Computed values

At the r²SCAN level, CaZrIr2 (space group #123) ((001) plane strained biaxially by -3%) shows an average volume per atom of 18.2 Å^3/atom.
At the r²SCAN level, AlNbO4 (space group #30) (+0.8% [100] uniaxial strain) shows a calculated smallest direct gap of 3.760 eV.